Computed values

DFT (r2SCAN) predicts that a Zn atom (bonded to 3 O and 1 H; to 4 O without the defect; 2.00 Å from the defect) at an O vacancy holding one H (charge +1; as H on metal; the missing O was bonded to 1 In, 1 Ga and 1 Zn; nearest metals Ga at 1.7 Å, Zn at 2.1 Å, In at 2.3 Å, Zn at 2.8 Å and Zn at 3.0 Å) in InGaZnO4 in the amorphous phase (remark: such values missed their lab check; a learned potential made the glass) has a ⁶⁷Zn quadrupolar coupling constant C_Q of 41.6 MHz and an EFG tensor asymmetry of 0.69.